{"compound": "MgZnSe2", "space_group": "P4/mmm", "method": "optB88-vdW", "mixing energy relative to MgSe and ZnSe in the Fm-3m structure [meV atom⁻¹]": 14.09}